DFT results

Task: estimate the r2SCAN+rVV10 result for InTi$_3$S$_6$ (No. 12).
Answer: density 3.63 g cm⁻³, formation energy with respect to competing phases 38 meV/atom, cohesive energy E$_c$ 4.99 eV per atom and total DOS at the Fermi energy 0.40 per eV per atom